{"compound": "clean (110)-oriented InAs surface", "system": "surface As atom (bonded to 3 In, and to Si of the adsorbate; 0.3 Å below the adsorbate-free surface's top heavy atom) beside the adsorbed product of the step SiMe3(NMe2) → SiMe3* + NMe2*, coverage 0.64 per nm²", "method": "r²SCAN+rVV10", "remark": "the product may have lower forms", "shortest As–In bond length [angstrom]": 2.62, "longest As–In bond length [angstrom]": 2.72, "As–Si(ads) bond length [angstrom]": 2.37}